| Formula | Symmetry | System | Theory | Remark | Result |
|---|---|---|---|---|---|
| K1 O8 Se2 V1 | C2/m | - | SevenNet-l3i5 (machine-learned potential) | - | softest optical mode frequency at q = 0 (negative if unstable) 53.14 cm^-1 |
| ordered HfPdSi<sub>0.5</sub>Ge<sub>1.5</sub> | Amm2 | - | mBEEF | - | electronic DOS in a window of about ±0.2 eV centered on the Fermi energy 0.262 states/eV per atom |
| Fe1 Mo1 V6 | Pm-3 | - | LDA | doubtful: it includes the strain energy of another functional's geometry | ΔH<sub>f</sub> 0.0 eV atom⁻¹ |
| Co2 Ir1 Si5 Ti1 | P3m1 | biaxially strained by +1% in the (0001) plane | r²SCAN | - | calculated VBM–CBM gap 0.0 eV |